{"compound": "reaction Ru(CH3)Cp(CO)2* → Ru(CH2)Cp(CO)2* + H* on Ru(0001)", "method": "r²SCAN+rVV10//rev-vdW-DF2", "remark": "this method puts whole depositions too far uphill", "Δ_rE for separately adsorbed species [eV]": -0.81}
{"compound": "conversion of the ring species cyclo[CCHCHCHCH]* to cyclo[CCCHCHCH]* with release of H* onto Mo(111)", "method": "rev-vdW-DF2", "remark": "not checked against measurements", "Δ_rE for separately adsorbed species [eV]": -0.74}